Calculated properties

With rev-vdW-DF2//r2SCAN+rVV10, we obtain for the etch step (*O)3Si(NH2) + HF(g) → (*O)3SiF + NH3(g) (HF replacing NH2) on α-cristobalite SiO2(101) with 4.9 single silanols per nm² (1.63 nm² cell) (remark: r2SCAN+rVV10 missed its lab check on barriers) a barrier height ΔE‡ above the adsorbed pre-reaction complex of 0.90 eV, a ΔE‡ measured from the separated reactants of 0.09 eV and a reverse activation energy relative to the adsorbed products of 1.05 eV.